DFT results

| Crystal | Case | Functional | Remark | Result |
|---|---|---|---|---|
| polar o-ZrO₂ with 6.25% of the cations replaced by Ge | (001) film at +1% biaxial strain, one quasi-random Zr30Ge2O64 cell, single domain, axis 1 the long one and 3 along the polarization as counted from fluorite | GGA-PBEsol | not checked against measurements | elastic constant C11 260 GPa; elastic constant C22 350 GPa; elastic constant C33 352 GPa; elastic constant C23 124 GPa; elastic constant C13 86 GPa; elastic constant C12 95 GPa |
| polar o-Hf₀.₅Zr₀.₅O₂ with 6.25% of the cations replaced by Ti | (111) film at -1% biaxial strain, one quasi-random Hf15Zr15Ti2O64 cell, single domain, axis 1 the long one and 3 along the polarization as counted from fluorite | DFT-LDA | not checked against measurements | elastic constant C11 430 GPa; elastic constant C22 409 GPa; elastic constant C33 384 GPa; elastic constant C23 138 GPa; elastic constant C13 136 GPa; elastic constant C12 179 GPa |
| wurtzite ZnO doped with 25% Cd on the cation sites | (0001) film at +3% biaxial strain, one quasi-random Zn36Cd12O48 cell, single domain | r²SCAN | not checked against measurements | elastic constant C11 179 GPa; elastic constant C12 108 GPa; elastic constant C13 99 GPa; elastic constant C33 129 GPa; elastic constant C44 38 GPa |
| Hf-doped wurtzite Al₀.₇₅Sc₀.₂₅N with Hf on 6.25% of cation sites and charge-compensating vacancies on 2.08% of cation sites | (0001) film at 0% biaxial strain, one quasi-random Al32Sc12Hf3N48 cell, single domain | DFT-LDA | not checked against measurements | elastic constant C11 302 GPa; elastic constant C12 161 GPa; elastic constant C13 135 GPa; elastic constant C33 200 GPa; elastic constant C44 106 GPa |
| Cr-substituted polar orthorhombic Hf₀.₅Zr₀.₅O₂ with Cr on 12.5% of cation sites and 3.12% of the O sites vacant to compensate it | stress-free, one quasi-random Hf14Zr14Cr4O62 cell, single domain, axis 1 the long one and 3 along the polarization as counted from fluorite | r2SCAN+rVV10 | not checked against measurements | elastic constant C11 321 GPa; elastic constant C22 372 GPa; elastic constant C33 342 GPa; elastic constant C23 121 GPa; elastic constant C13 93 GPa; elastic constant C12 133 GPa |
| noncentrosymmetric orthorhombic Pca2₁ polymorph of ZrO₂ | (101) film at +3% biaxial strain, single domain, axis 1 the long one and 3 along the polarization as counted from fluorite | DFT-LDA | not checked against measurements | elastic constant C11 303 GPa; elastic constant C22 383 GPa; elastic constant C33 365 GPa; elastic constant C23 115 GPa; elastic constant C13 87 GPa; elastic constant C12 95 GPa |
| noncentrosymmetric orthorhombic Pca2₁ polymorph of Hf₀.₅Zr₀.₅O₂ | (101) film at +1% biaxial strain, one quasi-random Hf16Zr16O64 cell, single domain, axis 1 the long one and 3 along the polarization as counted from fluorite | r2SCAN+rVV10 | not checked against measurements | elastic constant C11 369 GPa; elastic constant C22 405 GPa; elastic constant C33 389 GPa; elastic constant C23 126 GPa; elastic constant C13 105 GPa; elastic constant C12 136 GPa |
| wurtzite AlN with P on 4.17% of the anion sites | stress-free, Al48P2N46 cell, single domain | HSE | not checked against measurements | elastic constant C11 386 GPa; elastic constant C12 138 GPa; elastic constant C13 104 GPa; elastic constant C33 370 GPa; elastic constant C44 115 GPa |
| wurtzite Ga0.75Sc0.25N with Lu on 16.7% of the cation sites | stress-free, one quasi-random Ga28Sc12Lu8N48 cell, single domain | GGA-PBEsol | not checked against measurements | elastic constant C11 248 GPa; elastic constant C12 135 GPa; elastic constant C13 121 GPa; elastic constant C33 175 GPa; elastic constant C44 71 GPa |
| Mg-substituted polar orthorhombic HfO₂ with Mg on 6.25% of cation sites and 3.12% of the O sites vacant to compensate it | stress-free, one quasi-random Hf30Mg2O62 cell, single domain, axis 1 the long one and 3 along the polarization as counted from fluorite | r²SCAN | not checked against measurements | elastic constant C11 361 GPa; elastic constant C22 390 GPa; elastic constant C33 403 GPa; elastic constant C23 130 GPa; elastic constant C13 107 GPa; elastic constant C12 139 GPa |
| Ba-substituted polar orthorhombic HfO₂ with Ba on 9.38% of cation sites and 4.69% of the O sites vacant to compensate it | stress-free, one quasi-random Hf29Ba3O61 cell, single domain, axis 1 the long one and 3 along the polarization as counted from fluorite | GGA-PBEsol | not checked against measurements; a more distorted form of the stress-free polar phase is lower | elastic constant C11 303 GPa; elastic constant C22 298 GPa; elastic constant C33 295 GPa; elastic constant C23 98 GPa; elastic constant C13 94 GPa; elastic constant C12 116 GPa |
| wurtzite GaN doped with 41.7% Sc on the cation sites | stress-free, one quasi-random Ga28Sc20N48 cell, single domain | DFT-LDA | not checked against measurements | elastic constant C11 278 GPa; elastic constant C12 149 GPa; elastic constant C13 135 GPa; elastic constant C33 196 GPa; elastic constant C44 74 GPa |
| wurtzite Al0.75Sc0.25N with La on 8.33% of the cation sites | stress-free, one quasi-random Al32Sc12La4N48 cell, single domain | GGA-PBEsol | not checked against measurements | elastic constant C11 255 GPa; elastic constant C12 138 GPa; elastic constant C13 117 GPa; elastic constant C33 211 GPa; elastic constant C44 77 GPa |
| polar o-ZrO₂ with 25% of the cations replaced by Ti | stress-free, one quasi-random Zr24Ti8O64 cell, single domain, axis 1 the long one and 3 along the polarization as counted from fluorite | DFT-LDA | not checked against measurements | elastic constant C11 331 GPa; elastic constant C22 376 GPa; elastic constant C33 362 GPa; elastic constant C23 119 GPa; elastic constant C13 92 GPa; elastic constant C12 126 GPa |
| wurtzite GaN with In on 33.3% of the cation sites | (0001) film at +3% biaxial strain, one quasi-random Ga32In16N48 cell, single domain | DFT-LDA | not checked against measurements | elastic constant C11 264 GPa; elastic constant C12 90 GPa; elastic constant C13 90 GPa; elastic constant C33 277 GPa; elastic constant C44 81 GPa |
| polar orthorhombic (Pca21) Hf0.5Zr0.5O2 with Gd on 12.5% of the cation sites and compensating vacancies on 3.12% of the O sites | (111) film at 0% biaxial strain, one quasi-random Hf14Zr14Gd4O62 cell, single domain, axis 1 the long one and 3 along the polarization as counted from fluorite | r2SCAN+rVV10 | not checked against measurements | elastic constant C11 330 GPa; elastic constant C22 375 GPa; elastic constant C33 378 GPa; elastic constant C23 131 GPa; elastic constant C13 115 GPa; elastic constant C12 143 GPa |